When monoclinic Zn4Hg2TeSSe4 in C2 (+3.6% [100]/[010] shear strain) is calculated with DFT (PBEsol), the lowest Γ-point phonon frequency excluding acoustic modes (imaginary reported as negative) is 23.15 cm⁻¹.
We ran DFT (PBEsol) on rhombohedral AgCa2O6I in R3 (+4.5% [1-100] uniaxial strain) and found that its lowest Γ-point phonon frequency excluding acoustic modes (imaginary reported as negative) is 55.67 cm⁻¹, its one-third of the trace of the high-frequency dielectric tensor is 4.025 and its n∞ (orientational average) is 2.006.
When tetragonal Cs2SrMgBi2 intermetallic in P-4m2 is calculated with DFT (r2SCAN), the lowest Γ-point phonon frequency excluding acoustic modes (imaginary reported as negative) is 38.03 cm⁻¹.
When cadmium silicon phosphide chalcopyrite is calculated with PET-OMAD-S (machine-learned potential), the lowest Γ-point phonon frequency excluding acoustic modes (imaginary reported as negative) is 62.67 cm⁻¹.
When 1T-silicon ditelluride in P-3m1 (+1% [11-20] uniaxial strain) is calculated with HSE06+D3(BJ), the lowest Γ-point phonon frequency excluding acoustic modes (imaginary reported as negative) is 87.79 cm⁻¹.
We ran PET-OMAD-S (machine-learned potential) on cubic LiTiPdGa intermetallic in F-43m and found that its lowest Γ-point phonon frequency excluding acoustic modes (imaginary reported as negative) is 178.4 cm⁻¹, its directionally averaged lattice thermal conductivity κL at room temperature is 9.251 W m⁻¹ K⁻¹ and its lattice thermal conductivity (κxx + κyy + κzz)/3 at room temperature with one isotope per element is 9.542 W m⁻¹ K⁻¹.
We ran DFT (PBEsol) on hexagonal ScPt2Al intermetallic in P63/mmc and found that its lowest Γ-point phonon frequency excluding acoustic modes (imaginary reported as negative) is 64.36 cm⁻¹, its 300 K lattice-scattering resistivity in the basal plane is 20.93 uOhm cm, its phonon contribution to the c-axis resistivity at room temperature is 35.85 uOhm cm, its EPC constant λ is 0.467 and its electron MFP at room temperature is 6.197 nm.
We ran hybrid DFT (HSE06) on trigonal barium iridium tin oxide (BaIrSnO6) in P312 (remark: not the ground state) and found that its lowest Γ-point phonon frequency excluding acoustic modes (imaginary reported as negative) is 86.18 cm⁻¹.
When orthorhombic lead germanide (PbGe7) in Pmm2 is calculated with DFT (PBEsol) (remark: metallic, and in good metals electrons carry most of the heat; the lattice part leaves out scattering by electrons, so may be too high), the lowest Γ-point phonon frequency excluding acoustic modes (imaginary reported as negative) is 38.51 cm⁻¹, the directionally averaged lattice thermal conductivity κL at room temperature is 10.98 W m⁻¹ K⁻¹ and the lattice thermal conductivity (κxx + κyy + κzz)/3 at room temperature with one isotope per element is 11.46 W m⁻¹ K⁻¹.
We ran SevenNet-0 (machine-learned potential) on orthorhombic magnesium molybdenum oxide (Mg2MoO5) in Cmcm and found that its lowest Γ-point phonon frequency excluding acoustic modes (imaginary reported as negative) is -111.9 cm⁻¹.
We ran PET-OMat-S (machine-learned potential) on orthorhombic PbSi4C5 in Imm2 and found that its lowest Γ-point phonon frequency excluding acoustic modes (imaginary reported as negative) is 128.0 cm⁻¹, its directionally averaged lattice thermal conductivity κL at room temperature is 89.22 W m⁻¹ K⁻¹ and its lattice thermal conductivity (κxx + κyy + κzz)/3 at room temperature with one isotope per element is 95.61 W m⁻¹ K⁻¹.
When RbK3Na2As2 in P3m1 (-1% uniaxial strain along [11-20]) is calculated with DFT (PBEsol), the lowest Γ-point phonon frequency excluding acoustic modes (imaginary reported as negative) is 49.54 cm⁻¹.
When trigonal ordered W0.5Mo0.5S1.5Te0.5 in P3m1 is calculated with optPBE-vdW, the lowest Γ-point phonon frequency excluding acoustic modes (imaginary reported as negative) is 20.83 cm⁻¹.
We ran hybrid DFT (HSE06) on tetragonal titanium hafnium antimonide (TiHfSb) in I4/mmm and found that its lowest Γ-point phonon frequency excluding acoustic modes (imaginary reported as negative) is 80.64 cm⁻¹.
We ran DFT (LDA) on 1T-tantalum disulfide (+2.4% biaxial strain in (0001), no Poisson relaxation) and found that its lowest Γ-point phonon frequency excluding acoustic modes (imaginary reported as negative) is 214.8 cm⁻¹.
We ran PET-MAD-S 1.6 (machine-learned potential) on tetragonal In4AuCu intermetallic in I422 and found that its lowest Γ-point phonon frequency excluding acoustic modes (imaginary reported as negative) is 40.23 cm⁻¹.
We ran DFT (r2SCAN) on AgGeSiP3 in Cm and found that its lowest Γ-point phonon frequency excluding acoustic modes (imaginary reported as negative) is 45.22 cm⁻¹, its directionally averaged lattice thermal conductivity κL at room temperature is 11.26 W m⁻¹ K⁻¹ and its lattice thermal conductivity (κxx + κyy + κzz)/3 at room temperature with one isotope per element is 11.49 W m⁻¹ K⁻¹.
When cubic HfPdCuIn intermetallic in F-43m (+4.5% biaxial strain in (110), no Poisson relaxation) is calculated with SevenNet-l3i5 (machine-learned potential), the lowest Γ-point phonon frequency excluding acoustic modes (imaginary reported as negative) is 40.16 cm⁻¹.
When tetragonal Hf4RhZn intermetallic in P4/mmm (+3% biaxial strain in (001), no Poisson relaxation) is calculated with DFT (PBEsol), the lowest Γ-point phonon frequency excluding acoustic modes (imaginary reported as negative) is 55.00 cm⁻¹.
We ran BEEF-vdW on 3R-niobium diselenide in R3m (+1% biaxial strain in (0001), no Poisson relaxation) and found that its lowest Γ-point phonon frequency excluding acoustic modes (imaginary reported as negative) is 121.5 cm⁻¹.
When ZrTiPt in P4/nmm is calculated with PET-OMat-S (machine-learned potential), the lowest Γ-point phonon frequency excluding acoustic modes (imaginary reported as negative) is 68.58 cm⁻¹.
We ran hybrid DFT (HSE06) on tetragonal Sc2CdSiN4 in I-42m (P = 10 GPa) and found that its lowest Γ-point phonon frequency excluding acoustic modes (imaginary reported as negative) is 152.4 cm⁻¹.
When tetragonal HfZrMoCo intermetallic in P4mm is calculated with DFT (PBEsol), the lowest Γ-point phonon frequency excluding acoustic modes (imaginary reported as negative) is 90.17 cm⁻¹.
When trigonal Pb3SeTe2 in P-3m1 is calculated with DFT (PBEsol), the lowest Γ-point phonon frequency excluding acoustic modes (imaginary reported as negative) is 44.55 cm⁻¹.